DFT results

According to DFT (r2SCAN), Pr3RuO7 (Amm2) has a bulk modulus of 112 GPa.
According to hybrid DFT (HSE06), Ba6Ir5O16 (Cmce) has a calculated band gap of 0.36 eV.
According to DFT (r2SCAN), LaCo2Si2 (P4/nmm) has a field gradient Vzz (La) of 3.60 ×10²¹ V/m², a field gradient's asymmetry (La) of 0.30, a quadrupole coupling size (La) of 17.9 MHz and a highest NQR line (La) of 3.81 MHz.
According to DFT (r2SCAN), Pt7GaGe2 (I4/mmm) has a states at Fermi level with spin-orbit coupling of 0.44 per eV per atom.
At the DFT (r2SCAN) level, KVO2(HPO4) (Pbca) shows a volume of 13.0 Å³ per atom.
According to DFT (r2SCAN), PdTe2 (palladium ditelluride) (Pa-3) has a states at Fermi level with spin-orbit coupling of 0.43 per eV per atom.
At the r2SCAN+rVV10 level, Bi3SbAs4 (Pm-3m) shows an energy of formation of 0.03 eV per atom.
According to DFT (r2SCAN), Ba2Pd6GeB (R-3m) has a field gradient Vzz (Ba) of -2.73 ×10²¹ V/m², a field gradient's asymmetry (Ba) of 0.00, a quadrupole coupling size (Ba) of 15.6 MHz, a highest NQR line (Ba) of 7.79 MHz, a field gradient Vzz (Pd) of -6.87 ×10²¹ V/m² and a field gradient's asymmetry (Pd) of 0.25.
According to r2SCAN+rVV10, BaZnBiAs (I4/mmm) (remark: metallic, and in good metals electrons carry most of the heat) has a bulk over shear modulus of 1.62, a longitudinal sound speed of 3.44 km/s, a transverse sound speed of 2.00 km/s, a mean sound speed of 2.22 km/s, a Debye temperature of 217 K and a minimum lattice thermal conductivity of 0.45 W/(m K).
At the DFT (r2SCAN) level, Sc2Zn15In2 (R-3m) shows a wavelength (dip in reflectance) of 690 nm and a reflectance (dip in reflectance) of 61 %.
According to DFT (r2SCAN), Ta2MoCo (P4/mmm) has a sizes of spin moments (with spin-orbit coupling, Co) of 1.53 μB and a net spin moment (with spin-orbit coupling) of 1.23 μB per formula unit.
According to DFT (r2SCAN), Sc6Co2Te (Immm) has a states at the Fermi level of 0.68 per eV per atom.
According to DFT (r2SCAN), SrYCuSi3 (Fmmm) has a reflectance (450 nm) of 40 %, a reflectance (550 nm) of 45 %, a reflectance (633 nm) of 45 % and a reflectance (650 nm) of 45 %.
At the DFT (r2SCAN) level, GdPtSn (Pnma) shows an elastic constant (C44) of 53.5 GPa, an elastic constant (C55) of 43.4 GPa and an elastic constant (C66) of 43.1 GPa.
At the DFT (r2SCAN) level, La6MgCo2 (C2/m) shows an elastic constant (C44) of 22.0 GPa, an elastic constant (C55) of 17.1 GPa, an elastic constant (C66) of 24.0 GPa, an elastic constant (C15) of -5.5 GPa, an elastic constant (C25) of 5.9 GPa and an elastic constant (C35) of 3.4 GPa.
According to DFT (r2SCAN), RaMg3Pb2 (C2/m) has a mean Bader basin volume (Ra) of 36.4 Å³, a mean Bader basin volume (Mg) of 10.9 Å³ and a mean Bader basin volume (Pb) of 58.8 Å³.
According to DFT (r2SCAN), Ti4Nb2Al3C3 (C2/c) has a field gradient Vzz (Nb) of 5.18 ×10²¹ V/m², a field gradient's asymmetry (Nb) of 0.13, a quadrupole coupling size (Nb) of 40.1 MHz and a highest NQR line (Nb) of 6.67 MHz.
According to DFT (r2SCAN), SrMgP2O7 (strontium magnesium pyrophosphate) (P2_1/c) has a mean electron mass of 0.50 electron masses.
At the DFT (r2SCAN) level, VRh3In2 (P4/mmm) shows a bulk over shear modulus of 2.72, a longitudinal sound speed of 5.12 km/s, a transverse sound speed of 2.55 km/s, a mean sound speed of 2.86 km/s, a Debye temperature of 341 K and a minimum lattice thermal conductivity of 0.91 W/(m K).
According to r2SCAN shifted to the HSE06 gap, Ca4V2O9 (P-3c1) has a refractive index at long wavelengths of 2.12, an electronic permittivity of 4.48, a refractive index at 589 nm of 2.20, a birefringence at long wavelengths of 0.065, a birefringence at 589 nm of 0.074 and a Abbe number of 17.
At the DFT (r2SCAN) level, YAg2IO6 (R-3) shows an electrons per atom (filled shells, Ag 4d) of 9.9, a band centre from the valence band top (filled shells, Ag 4d) of -1.32 eV, an electrons per atom (filled shells, Y 4d) of 1.2, a band centre from the valence band top (filled shells, Y 4d) of -3.93 eV, an electrons per atom (filled shells, I 5p) of 1.4 and a band centre from the valence band top (filled shells, I 5p) of -6.92 eV.
At the DFT (r2SCAN) level, Li2SrCu2As2 (R-3m) shows a highest NQR line (As) of 12.2 MHz.
At the r2SCAN with spin–orbit coupling level, Na2SrMg(PO4)2 (C2/c) shows a valence spin splitting of 0.00 meV, a valence spin splitting coefficient α of 0.00 eV Å, a conduction spin splitting of 0.00 meV and a conduction spin splitting coefficient α of 0.00 eV Å.
According to r2SCAN+rVV10 shifted to the HSE06 gap, C16H26FeSe2Si2 (P-1) has a refractive index at 589 nm (at 34° from a) of 1.68, a refractive index at 589 nm (at 50° from b) of 1.74 and a refractive index at 589 nm (at 13° from c) of 1.83.